Calculations on the (100) surface of Sc3In2N5 in C2/m (18.4 Å film) with PBEsol yield a surface formation energy of 2.5 J/m2.